First-principles data

We ran HSE06-D3(BJ)//r²SCAN+rVV10 on the reaction H* + Br* → HBr(g) (recombinative desorption) at neighbouring atoms of two dimers in one row (Ge-H and Sn-Br) on otherwise uncovered germanium (001) surface with 2×1 periodicity (surface supercell of 2.56 nm²) (remark: r2SCAN+rVV10 missed its lab check on barriers; no saddle was found) and found that its activation energy Ea is 1.84 eV.

When O-vacancy defect in an a-In-Si-O film composition of In:Si = 14:1 (atomic) (per-site values, averaged) is calculated with HISS + transition-state theory with r²SCAN prefactors (remark: a learned potential made the glass; not checked against measurements; leaves out hops that are too fast for the theory, which lowers the mean), the log10 of the vacancy jump rate in Hz at 100 °C, lowest-barrier jump, charge state +2 is 3.8, the log10 of the vacancy jump rate in Hz at 250 °C, lowest-barrier jump, charge state +2 is 6.4 and the log10 of the vacancy jump rate in Hz at 400 °C, lowest-barrier jump, charge state +2 is 7.7.

We ran optB88-vdW//rev-vdW-DF2 on decomposition of adsorbed CH₃C to adsorbed CH₃ and adsorbed atomic carbon on Al/Ru-terminated RuAl(110) (remark: not checked against measurements) and found that its ΔEr (each adsorbed species calculated separately) is 0.61 eV.

We ran transition-state theory on RPBE//r²SCAN+rVV10 on the etch step (*O)SiF3 + HF(g) → *OH + SiF4(g) (HF breaking the last Si-O back bond; once the site has reacted with 2 HF) on amorphous SiO2 with 4.1 F per nm² (at the Si that starts bonded to F at 1.56, F at 1.57, F at 1.57 and O at 1.60 Å, whose 1.60 Å bond breaks, 1.45 nm² cell) (remark: r2SCAN+rVV10 missed its lab check on barriers; one patch of a glass that a learned potential made; one site of one small amorphous model; the surface is metastable, as it has a lower form) and found that its log10 of the forward rate per vacant site (s⁻¹) from the gas at a reactant partial pressure of 1 Torr and 25 °C is -19.8, its log10 of the forward rate per vacant site (s⁻¹) from the gas at a reactant partial pressure of 1 Torr and 250 °C is -10.5, its log10 of the forward rate per vacant site (s⁻¹) from the gas at a reactant partial pressure of 1 Torr and 600 °C is -5.4 and its log₁₀ of the surface reaction rate constant k (s⁻¹) from the adsorbed state at 25 °C is -13.0.

We ran r²SCAN on HSE06 geometries on a Hg dopant on a Ga site in monoclinic gallium(III) oxide (charge +1, spin 1, on the Ga site with 6 O at a mean 2.00 Å, about Cs symmetry, nucleus: Ga with 4 O at 1.82 to 1.86 Å, 3.39 Å from the atom with the most spin, mean of 2 alike) and found that its nuclear quadrupole coupling constant (NQCC) of gallium-69 is 14.7 MHz and its Voronoi spin population of the atom is 0.000 electrons.

We ran r²SCAN+rVV10 on an interstitial Cl atom in tetragonal ZnMgSe₂ (P-4m2) (alloy with an ordered atomic arrangement) (remark: the guest may have taken a host atom's site) and found that its nearest-neighbour Cl–Mg distance, charge state +1 is 2.48 Å.

We ran harmonic transition-state theory on rev-vdW-DF2 on the reaction HI* → H* + I* on Co/Si-terminated CoSi(100) precovered with 6.0 I per nm² (1.17 nm² cell) (remark: this method missed its lab check on clean surfaces' barriers) and found that its lg(k_fwd/s⁻¹) at 200 °C is 6.4, its lg(k_fwd/s⁻¹) at 300 °C is 7.5, its lg(k_fwd/s⁻¹) at 400 °C is 8.3, its log₁₀(k_−1/s⁻¹), reverse step, per site with θ = 1 for each reacting adsorbate, T = 300 °C is 7.3 and its log10 of the reactive sticking coefficient at 300 °C, neglecting site blocking by the layer is -4.7.

When the reaction AlH(hfac)* → Al(hfac)* + H* on Ir(111) (hfac: hexafluoroacetylacetonate) is calculated with harmonic transition-state theory on r²SCAN+rVV10//rev-vdW-DF2 (remark: the same calculation in rev-vdW-DF2 missed its lab check on barriers; a bond is so stretched that an adsorbate may be little more than its pieces; no saddle was found on the path), the lg(k_fwd/s⁻¹) at 200 °C is 11.7, the lg(k_fwd/s⁻¹) at 300 °C is 12.0 and the lg(k_fwd/s⁻¹) at 400 °C is 12.3.

When atomic S on the Mo/Si-terminated tetragonal MoSi2(110) surface (S coverage 1.9 atoms/nm², lowest-energy site) is calculated with rev-vdW-DF2 (remark: this method missed its lab check on pure metals), the formation energy of adsorbed S from H₂S(g) with H₂(g) as by-product (negative means exothermic) is -2.10 eV.

When an O atom (neighbours Ga at 1.83 Å (which has 3 O), Ga at 1.88 Å (4 O), Zn at 1.96 Å (4 O); 3.01 Å from the defect) at an O vacancy holding one H (charge 0; as H on metal; the missing O was bonded to 2 Ga and 1 Zn; nearest metals Zn at 1.7 Å, Ga at 2.1 Å, Ga at 2.1 Å, Ga at 3.4 Å and Zn at 3.4 Å) in amorphous ternary oxide containing gallium and zinc in a mole ratio of 1 to 2 is calculated with LAK on r²SCAN geometries (remark: not checked against measurements; a learned potential made the glass; it may ionize in a larger cell; this form is never the stable one in HSE06), the oxygen-17 isotropic hyperfine coupling (HFC) is -67.0 MHz, the oxygen-17 principal hyperfine parameter A of smallest magnitude is -58.7 MHz, the principal value of A(¹⁷O) with the second-largest magnitude is -59.0 MHz and the principal value of A(¹⁷O) with the largest magnitude is -83.3 MHz.

We ran r²SCAN with semicore states on an In atom (bonded to 5 O at 2.07 to 2.42 Å) in amorphous ternary oxide containing indium and zinc in a mole ratio of 1 to 1 (pristine, quenched model 7) (remark: such values missed their lab check, which had only other elements; a learned potential made the glass) and found that its ¹¹⁵In nuclear quadrupole coupling constant (C_Q) is -201 MHz.

When the hydrogen-decorated oxygen vacancy close to the a-Al₂O₃/bixbyite-In₂O₃(001) interface (5.2 angstroms inside the Al₂O₃ (amorphous) from interface 1) is calculated with TASK (remark: one site in one model; one charge is only metastable; the passivant doesn't stay bonded at the defect; the defect moves or rebonds away from this site; includes a wider rearrangement of the stack; its depth differs with its charge; the same calculation in HSE06 missed its lab check), the (+3/+2) charge-transition level measured from the valence-band top of bixbyite In₂O₃ is 5.57 eV.

We ran r²SCAN+rVV10 on monolayer PbSnS₂ in the SnS structure, Sn and S on top, Pb and S at the bottom (coherent polarization switching at fixed lattice, s = path length over all atoms) (remark: not checked against measurements) and found that its polar cation displacement in the armchair direction at s = 0.1 Å is 0.20 Å, its polar cation displacement in the armchair direction at s = 0.21 Å is 0.13 Å, its polar cation displacement in the armchair direction at s = 0.28 Å is 0.08 Å, its polar cation displacement in the armchair direction at s = 0.38 Å is -0.01 Å, its polar cation displacement in the armchair direction at s = 0.44 Å is -0.06 Å and its polar cation displacement in the armchair direction at s = 0.52 Å is -0.12 Å.

When Ir_2 supported on hydroxylated α-Al₂O₃ (0001) with 15.3 bridging OH/nm² (putative global minimum, unreacted with the surface) is calculated with rev-vdW-DF2 (remark: the same calculation in r2SCAN+rVV10 missed its lab check; the intact adatom is only metastable), the Eb = [n E_adatom/slab − E_cluster/slab − (n − 1) E_slab]/n is 1.71 eV and the single-atom removal energy, referenced to an isolated adatom on the surface is 3.42 eV.

We ran r²SCAN on a vacancy of Ti in tetragonal SrTiO3 (I4/mcm) (net spin 0 μB at charge -2 and 1 μB at charge -3, in a metastable form at charge -2) (remark: one charge is never the lowest (negative U); depends on the cell's size; may include a distortion of the host itself; from an extrapolated curve; such values missed their lab check) and found that its Franck–Condon shift dFC in charge state -2, from the geometry of charge state -3 is 2.95 eV and its Franck–Condon shift dFC in charge state -3, from the geometry of charge state -2 is 3.57 eV.

When interstitial O near the interface of amorphous SiO₂ on amorphous InGaZnO₄ (model 2) (6.3 Å into the amorphous InGaZnO4 from interface 2, bonded to 1 Ga + 1 In + 1 Zn at charge +2, bonded to 1 Ga + 1 In + 1 Zn at charge -2) is calculated with HISS (remark: one site in one model; shallow levels aren't counted; the defect moves or rebonds away from this site; its depth differs with its charge), the stable charge state at the VBM of amorphous InGaZnO₄ is 2 e and the q at EF = E_CBM of amorphous InGaZnO₄ is -2 e.

When Zr on Al's site next to a vacancy of N in wurtzite AlN (P63mc) (charge +1, spin 1/2, about Cs symmetry, nucleus: Al with 4 N at 1.89 to 1.90 Å, 3.19 Å from the atom with the most spin) is calculated with HSE, the ²⁷Al nuclear quadrupole coupling constant (NQCC) is 1.22 MHz, the EFG asymmetry (Vxx − Vyy)/Vzz is 0.57, the Voronoi spin population of the atom is 0.032 electrons, the s-projected spin magnetization within the atom's PAW sphere is 0.001 electrons, the spin-up minus spin-down p occupation in the atom's PAW sphere is 0.001 electrons and the d-projected spin magnetization within the atom's PAW sphere is 0.005 electrons.

We ran ωB97M-V/SMD//B3LYP-D4 on the aqueous cleavage of the Ge-Se bond of GeH2(OH)-SeGeH3 (a cluster model of GeSe) by acid hydrolysis with H3O⁺ (3 further explicit waters, etchant at 1 mol/L, associative path) (remark: this method missed its lab check; probably too high, as the hydronium must stay beside the bond) and found that its complexation free energy at 25 °C (reactant complex minus separated reactants) is 25.8 kJ/mol, its ΔG(TS1) relative to reactants at infinite separation, 4 H transfers, 25 °C is 99.7 kJ/mol, its G(INT1) − G(separated reactants) at 25 °C with the bond intact is 93.5 kJ/mol, its Gibbs free energy change from the separated reactants to the second intermediate, an adduct, at 25 °C is 76.2 kJ/mol and its product-complex free energy at 25 °C, referenced to the free reactants is 55.5 kJ/mol.

When an O atom (neighbours Ga at 1.80 Å (which has 4 O), Ga at 1.98 Å (5 O), In at 2.29 Å (6 O); 2.59 Å from the defect) at an O vacancy holding one H (charge +1; as H on metal; the missing O was bonded to 1 In and 3 Ga; nearest metals Ga at 1.9 Å, Ga at 1.9 Å, Ga at 2.4 Å, In at 2.7 Å and Ga at 3.2 Å) in amorphous ternary oxide containing indium and gallium in a mole ratio of 1 to 2 is calculated with HSE06 on r²SCAN geometries (remark: such values missed their lab check; a learned potential made the glass), the ¹⁷O NMR quadrupolar coupling parameter C_Q is -4.04 MHz and the electric-field-gradient (EFG) asymmetry η is 0.61.

When bulk AlAs (F-43m) in which C substitutes for 6.25% of the Al (N_C = 1.4×10²¹ cm⁻³) (periodic dopants in the neutral charge state, lattice vectors of the r2SCAN-relaxed undoped host, spin-orbit effects omitted) is calculated with HSE06 on r²SCAN geometries (remark: not checked against measurements; a negative gap means that bands overlap), the calculated gap between occupied and unoccupied bands of the doped supercell at the sampled k-points is -0.001 eV.

We ran r²SCAN molecular dynamics on the recoil ejection of Hf from the surface of reconstructed, initially unterminated m-HfO₂(001) with S substituting for O (2.8 per nm²) (kick along the outward normal to the Hf atom, which has 4 Hf-O and 2 Hf-S bonds to the surface and lies 1.16 Å below the highest atom, 1.06 nm² cell at 0 K, one trajectory after a recoil of 16.98 eV, the departing fragment being the kicked atoms with any ligands that hung on them, less any that have broken away) and found that its force pulling the departing fragment back at t = 13.77 fs is 5.90 eV/Å, its force pulling the departing fragment back at t = 25.47 fs is 5.05 eV/Å, its force pulling the departing fragment back at t = 40.96 fs is 3.68 eV/Å, its force pulling the departing fragment back at t = 58 fs is 2.28 eV/Å, its force pulling the departing fragment back at t = 72.98 fs is 3.89 eV/Å and its force pulling the departing fragment back at t = 93.98 fs is 5.04 eV/Å.

We ran r²SCAN+rVV10 on the reaction B-N + HCl → B-Cl + H-N of one molecule with one B-N bond in sp²-bonded a-BN (min. found across such bonds) (remark: barely checked against measurements; the glass is a bond-switching model; probably about 0.2 eV too low, to judge by coupled cluster on molecules; the molecule may have easier ways to react) and found that its ETS (vs. free gas + empty glass) is -0.54 eV.

We ran r²SCAN on HSE06 geometries on a Mg dopant on a Si site next to the C self-interstitial in 4H-silicon carbide (4H polytype, charge +1, spin 1/2, on the quasi-cubic site of Si, about Cs symmetry, nucleus: C with 4 Si at 1.87 to 1.90 Å, 4.27 Å from the atom with the most spin, mean of 2 alike) and found that its Voronoi spin population of the atom is 0.016 electrons.

We ran PBEsol ΔSCF on r²SCAN geometries on Al on Y's site next to Zr on Y's site in cubic Y2O3 (Ia-3) (charge +1, on the Y site with 6 O at 2.28 Å and the Y site with 6 O at 2.25 to 2.33 Å, atom: Al with 4 O at 1.81 to 1.91 Å, part of the defect) (remark: such values missed their lab check, which had only other elements) and found that its Al 2p binding energy minus that of aluminum substituting for yttrium in charge state 0 is 0.39 eV.